{"formula": "rhombohedral Hf3SnO8", "sg": "R-3m", "xc": "r2SCAN", "E_f [eV atom⁻¹]": -3.28}
{"formula": "trigonal WMoCo", "sg": "P3m1", "xc": "r2SCAN", "E_f [eV atom⁻¹]": 0.39}
{"formula": "Co2Sn3", "sg": "P-3m1", "xc": "RPA@r²SCAN", "E_f [eV atom⁻¹]": 0.00}
{"formula": "cubic VRu3", "sg": "Pm-3m", "xc": "RPA@PBEsol", "remark": "doubtful: it includes the strain energy of another functional's geometry", "E_f [eV atom⁻¹]": -0.09}
{"formula": "tetragonal Hf2IrRhFe2Ga2", "sg": "P-4m2", "xc": "r2SCAN", "E_f [eV atom⁻¹]": -0.57}
{"formula": "rhombohedral SnC", "sg": "R3m", "xc": "PET-MAD-S 1.6 (machine-learned potential)", "E_f [eV atom⁻¹]": 0.73}
{"formula": "orthorhombic Zr2CrRh", "sg": "Cmmm", "xc": "BEEF-vdW", "E_f [eV atom⁻¹]": -0.35}
{"formula": "orthorhombic V2CrSi6", "sg": "C222", "xc": "TPSS", "remark": "doubtful: it includes the strain energy of another functional's geometry", "E_f [eV atom⁻¹]": -0.51}
{"formula": "tetragonal Cu9In2Ge", "sg": "I4/mmm", "case": "ordered, space group I4/mmm, 67% unlike pairs", "xc": "r2SCAN", "E_f [eV atom⁻¹]": 0.04}
{"formula": "trigonal Ca2PbCl6", "sg": "P-31m", "xc": "r²SCAN+D3(BJ)", "E_f [eV atom⁻¹]": -2.29}
{"formula": "trigonal NbW3S3Se5", "sg": "P3m1", "xc": "rev-vdW-DF2", "E_f [eV atom⁻¹]": -0.77}
{"formula": "orthorhombic Co2PtMn", "sg": "Pmmm", "xc": "HSE06", "remark": "doubtful: it includes the strain energy of another functional's geometry", "E_f [eV atom⁻¹]": 0.09}
{"formula": "tetragonal CsRb2BiO4", "sg": "I-42m", "xc": "vdW-DF-cx", "E_f [eV atom⁻¹]": -1.40}
{"formula": "cubic TaW2", "sg": "Fd-3m", "xc": "LDA", "E_f [eV atom⁻¹]": 0.09}
{"formula": "Ca8Te3SeCl8", "sg": "C2/m", "xc": "AM05", "remark": "doubtful: it includes the strain energy of another functional's geometry", "E_f [eV atom⁻¹]": -1.86}
{"formula": "trigonal Ag8CuSb3", "sg": "P3m1", "xc": "r2SCAN", "E_f [eV atom⁻¹]": 0.20}
{"formula": "monoclinic SrLaFeSnO6", "sg": "Pc", "xc": "PBEsol", "remark": "not the ground state", "E_f [eV atom⁻¹]": -2.35}
{"formula": "In2Ga2As3Sb", "sg": "Cm", "xc": "SevenNet-0 (machine-learned potential)", "E_f [eV atom⁻¹]": -0.21}
{"formula": "monoclinic TiRuNiSi3", "sg": "Pm", "xc": "PBEsol", "E_f [eV atom⁻¹]": -0.59}
{"formula": "C23H12F3NO6Se4", "sg": "P-1", "xc": "rVV10", "E_f [eV atom⁻¹]": -0.32}
{"formula": "monoclinic TiSeO5", "sg": "C2/c", "xc": "OFR2", "remark": "doubtful: it includes the strain energy of another functional's geometry", "E_f [eV atom⁻¹]": -1.61}
{"formula": "tetragonal MoPt5Cu4", "sg": "P4/mmm", "xc": "PET-OMat-S (machine-learned potential)", "E_f [eV atom⁻¹]": -0.19}
{"formula": "Mn4Pt4Ni", "sg": "I4/mmm", "xc": "SevenNet-0 (machine-learned potential)", "remark": "not the ground state", "E_f [eV atom⁻¹]": -0.16}
{"formula": "trigonal CdMg2ZnS4", "sg": "P3m1", "case": "ordered, space group P3m1, 10% unlike pairs", "xc": "HSE06", "E_f [eV atom⁻¹]": -1.18}